the reaction CH3CH(CH3)OH* → CH3CH(CH2)OH* + H* on Mo(110) precovered with 4.5 N(CH3)2 per nm², 1.12 nm² cell / r2SCAN+rVV10//rev-vdW-DF2 (remark: the same calculation in rev-vdW-DF2 missed its lab check on clean surfaces' barriers; the layer rearranges into a higher form than its reference, and a lower one may exist) / barrier height from the adsorbed reactant to the transition state 0.87 eV / apparent activation energy relative to the gas-phase reactant 0.50 eV